Simulation summary

1. low-density a-InGaZnO₄ (ρ = 5.53 g/cm³), Zn atom (bonded to 4 O; 3.28 Å from the defect) at an O vacancy (charge 0; the missing O was bonded to 3 In and 1 Ga; nearest metals In at 1.7 Å, Ga at 1.8 Å, In at 2.4 Å, In at 2.6 Å and Zn at 3.3 Å): LAK on r2SCAN geometries (remark: such values missed their lab check; a learned potential made the glass; the sign means little, as η is near 1) ⁶⁷Zn quadrupolar coupling constant C_Q -24.3 MHz